Crystal & Symmetry & System & Functional & Remark & Result \\
\hline
MgLuScB$_{6}$ & P$\bar{6}$m2 & - & AM05 & doubtful: it includes the strain energy of another functional's geometry & energy of mixing ΔE$_{mix}$ (reference states: MgSc$_{2}$B$_{6}$ and MgLu$_{2}$B$_{6}$, both in space group P6/mmm) 3.602 meV/atom \\
SrVO3 & P21/m & - & HSE06 & - & calculated E$_{LUMO}$ − E$_{HOMO}$ 2.509 eV; largest on-site spin moment 0.803 Bohr magnetons \\
VPt5Ni6 & Immm & neutral Ni vacancy (next to 4 Ni, 6 Pt and 2 V), 36-atom cell & PBEsol & - & density of states within about 0.4 eV of the Fermi energy 1.350 states/eV per atom \\
SrRh2As2 & I4/mmm & (100) surface, 8.1 Å film & r2SCAN+SOC & - & WF 3.95 eV \\
FeCoNi$_{3}$ & P3m1 & point defect $\mathrm{Ga_{Ni}}$ (site 6 of 6), 16.7% Ga substitution & MS-B86bl & - & density of states within about 0.4 eV of the Fermi energy 0.915 states/eV per atom; spin polarization ratio near the Fermi energy -54.19 %; net spin magnetization integrated over the cell 11.61 Bohr magnetons; largest on-site spin moment 2.688 Bohr magnetons \\
UAg$_{2}$Tl$_{2}$Se$_{4}$ & C2/m & (010) facet, film thickness 4.2 Å & BEEF-vdW & - & largest on-site spin moment 2.057 Bohr magnetons \\
Ni$_{3}$Fe$_{3}$Cu$_{2}$ & Cmmm & - & PBEsol & - & formation enthalpy 0.05 eV atom⁻¹ \\
HgZnTe$_{2}$ & I$\bar{4}$2d & (110) facet, film thickness 6.7 Å & HSE12s & - & calculated minimum vertical band gap 1.989 eV \\
In$_{2}$Se & P6$_{3}$/mmc & point defect $\mathrm{Cd_{In}}$, substituted fraction x = 1/16 & r2SCAN & - & density of states within about 0.4 eV of the Fermi energy 0.207 states/eV per atom \\
MoWO$_{4}$F$_{4}$ & C2/m & - & LDA & doubtful: it includes the strain energy of another functional's geometry & energy of mixing ΔE$_{mix}$ (reference states: WO$_{2}$F$_{2}$ and MoO$_{2}$F$_{2}$, both in space group Cmcm) 4.283 meV/atom \\
Nb2Al3 & C2/m & (001) surface, 14.3 Å film & v2-sregTM & - & density of states within about 0.2 eV of the Fermi energy 0.732 states/eV per atom \\
RbNa$_{2}$AuO$_{2}$ & Pnnm & point defect $\mathrm{Pb_{Na}}$, substituted fraction x = 1/16 & GAM & - & net spin magnetization integrated over the cell 0.999 Bohr magnetons; largest on-site spin moment 0.202 Bohr magnetons \\
SnGe$_{2}$ & I4$_{1}$/amd & point defect $\mathrm{As_{Sn}}$, substituted fraction x = 1/10 & r2SCAN+rVV10 & - & substitution energy E$_{sub}$ 0.38 eV \\
Ti$_{2}$TaRu$_{4}$Al & R3m & point defect $\mathrm{Ti_{Al}}^{0}$, vs. pure elements, 32 atoms/cell & r2SCAN & - & formation enthalpy 0.71 eV \\
BaRh$_{6}$Si$_{4}$ & P$\bar{6}$m2 & point defect $\mathrm{Sn_{Si}}$ (9-fold site), 12.5% Sn substitution & r2SCAN & - & cell length a 7.209 Å; c-axis lattice parameter 3.819 Å; mean dopant-site bond length (CN = 9) 2.615 Å; ΔV$_{atom}$/V$_{atom}$ 3.502 % \\
Cu$_{4}$MnTe$_{4}$ & I$\bar{4}$2m & (001) facet, film thickness 17.7 Å & PBEsol+DMFT & - & largest long-lived d-shell local moment in the paramagnetic state 3.768 Bohr magnetons; largest instantaneous d-electron local moment 3.890 Bohr magnetons \\
Mg$_{2}$CeSi$_{2}$ & P4/mmm & - & PBEsol & - & θ$_{D}$ from the mean sound velocity 444.3 K \\
CoRu$_{3}$Ag$_{6}$Cu$_{6}$ & Pm & - & r2SCAN & - & density of states within about 0.4 eV of the Fermi energy 0.537 states/eV per atom; spin polarization ratio near the Fermi energy -11.56 %; largest on-site spin moment 2.052 Bohr magnetons \\
Ti6Ni7 & R-3m & - & PET-OMat-S (machine-learned potential) & - & lowest optical phonon frequency at Γ (imaginary shown as negative) 88.85 1/cm \\
GaAl$_{4}$N$_{5}$ & Cm & point defect $\mathrm{v_{Al}}^{0}$ (site 3 of 4), supercell size: 50 atoms & PBEsol & - & net spin magnetization integrated over the cell 3 Bohr magnetons; largest on-site spin moment 0.503 Bohr magnetons \\
Cu$_{2}$ZnBr$_{4}$ & I$\bar{4}$2m & - & LDA & doubtful: it includes the strain energy of another functional's geometry & formation enthalpy -0.70 eV atom⁻¹ \\
Mg$_{2}$OS & Pmmn & point defect $\mathrm{Mg_{i}}^{0}$, supercell size: 32 atoms & LDA & doubtful & net spin magnetization integrated over the cell 0.000 Bohr magnetons \\
VWTaC$_{3}$ & P3m1 & - & PBEsol & - & density of states within about 0.4 eV of the Fermi energy 0.478 states/eV per atom \\
CdZn5S4Se2 & Pm & neutral S-on-Se antisite (site 1 of 2), 24-atom cell & r2SCAN & - & mean radial displacement of the defect's first coordination shell (positive outward) -0.075 Å; max. displacement of host atoms 0.096 Å \\